Calculated properties

compound & symmetry & case & theory & lowest optical phonon frequency at Γ (imaginary shown as negative) [cm-1] \\
\hline
Rb$_6$ClBr$_5$ & C2/m & - & SevenNet-l3i5 (machine-learned potential) & 24.72 \\
ordered Sn$_{0.25}$Si$_{0.75}$ & P3m1 & uniaxially strained by -1.6% along [11-20] & GFN1-xTB (tight binding) & 53.75 \\